DFT results

single In adatom at an A step (with a square microfacet) of Re(0001) | PBEsol (remark: the same calculation in r2SCAN+rVV10 missed its lab check on metal adatoms) | adatom binding energy at the foot of the step, relative to the free atom (negative if bound) -4.025 eV
isolated Cr(ads) at step B (triangular microfacet) of Ir(111) | PBEsol (remark: the same calculation in r2SCAN+rVV10 missed its lab check on metal adatoms) | adatom binding energy at the foot of the step, relative to the free atom (negative if bound) -4.663 eV
a single Ir adatom at an A step (with a square microfacet) of Ti(0001) | RPBE (remark: the same calculation in r2SCAN+rVV10 missed its lab check on metal adatoms; the adatom is metastable, as it's lower once it enters or rearranges the surface) | adatom binding energy at the foot of the step, relative to the free atom (negative if bound) -8.234 eV
single Cr atom adsorbed at a close-packed step of Pt(100) | r²SCAN+rVV10 (remark: this method missed its lab check on metal adatoms; the program warned about an electronic state) | adatom binding energy at the foot of the step, relative to the free atom (negative if bound) -4.579 eV